Formula; Symmetry; Case; Functional; Remark; Result
rhombohedral C2FeNa2O6; R-3, #148; -; PBE+U; -; volume per atom 11.2 Å^3/atom
trigonal As2BaMg2; P-3m1, #164; fixed BaMg2P2 cell; HSE06 hybrid DFT; -; theoretical direct band gap 2.359 eV
Ge2MoCrSe6; -; sheet; HSE06 hybrid DFT; not the ground state; net magnetic moment μ 0.60 μ_B/atom
cubic BiBr6Cs2Li; Fm-3m, #225; under uniaxial strain of +1% in the [111] direction; MACE-MPA-0 (machine-learned potential); -; volume per atom 36.9 Å^3/atom
tetragonal Ag2GaInSe4; I-4, #82; (110) plane strained biaxially by -2.4%; DFT (PBEsol); -; volume per atom 25.2 Å^3/atom
monoclinic GeO7SiY2; Cm, #8; -; HSE06@PBE; -; theoretical VBM–CBM gap 6.17 eV
rhombohedral AlGa3O6; R3, #146; (0001) plane strained biaxially by +3%; GFN1-xTB (tight binding); -; "total energy per atom referenced to zero strain 16.50 meV per atom; average in-plane stress (tensile positive) 8.186 GPa"
orthorhombic Al4AsP3; Amm2, #38; -; GFN1-xTB (tight binding); -; B0 69 GPa
orthorhombic GeO6Si2; C222, #21; under uniaxial strain of +0.8% in the [001] direction; DFT (PBE); -; "longest O–X distance (X = first-shell neighbor) 1.745 Å; average Poisson strain -0.340 %"
K2AgSbBr6; Fm-3m; at 2 GPa; DFT-LDA; -; volume per atom 30.6 Å^3/atom
trigonal S2Ti; P-3m1, #164; (0001) plane strained biaxially by +3%; r2SCAN+rVV10; without LO-TO splitting; highest phonon wavenumber at q = 0 (without LO–TO splitting) 352 cm-1
Na3AsSe3; P213; -2.4% biaxial strain in the (001) plane; HSE03; -; theoretical direct band gap 2.640 eV
tetragonal CNNbTi; P4/mmm, #123; -; AM05; -; "electronic DOS in a window of about ±0.2 eV centered on the Fermi energy 0.382 states/eV per atom; average electron speed at the Fermi level 7.180 10⁵ m/s"
rhombohedral O6Sb2Sn; R3, #146; under uniaxial strain of +1.5% in the [11-20] direction; DFT-LDA; doubtful; direction-averaged hole mass mh (harmonic mean) 2.254 m_0
litharge-type OSn; -; (001) plane strained biaxially by -2%; rVV10; -; ε⊥ (normal to the (001) plane) 2.056 %
monoclinic Pb2SSeTe2; C2/m, #12; fixed Sn2SSeTe2 cell; DFT (PBE); -; electronic DOS in a window of about ±0.4 eV centered on the Fermi energy 0.662 states/eV per atom